* T-phase (P42/nmc) HfO₂ (001) film with 6 layers of metal ions and vacuum on both sides, planes indexed using lattice constants 3.6, 3.6, 5.2 Å, after adsorption of 2 HF on each face of the 25 Å² cell: one-shot HSE06 on r2SCAN+rVV10 orbitals and geometries (remark: not checked against measurements; it may have no barrier to the lower form; sensitive to the arrangement of H; only metastable; the k-mesh can miss a band edge) electron affinity from the bulk CBM, averaged over both surfaces 2.27 eV
* substrate-free ZrO₂ film with a thickness of 6 cation layers, cut parallel to the (111) plane of the polar Pca21 crystal, polar axis [001], (1×2) surface cell of 92 Å² with 2 × (OH⁻ adsorbed on the P+ surface, H⁺ on the P− surface): r2SCAN+rVV10 (remark: not checked against measurements; sensitive to the arrangement of H; the k-mesh can miss a band edge) electron affinity from the bulk CBM at the positive polar surface 2.32 eV, electron affinity χ of the negatively poled surface, referenced to the bulk conduction band minimum 2.06 eV
* freestanding Hf₀.₅Zr₀.₅O₂ membrane with (100) faces and 6 cation layers, derived from the monoclinic P21/c polymorph, Hf and Zr ordered in alternating planes, 1 × (O → NH) per face per 27 Å² surface cell: r2SCAN+rVV10 (remark: not checked against measurements; sensitive to the arrangement of H; the k-mesh can miss a band edge) electron affinity from the bulk CBM, averaged over both surfaces 2.08 eV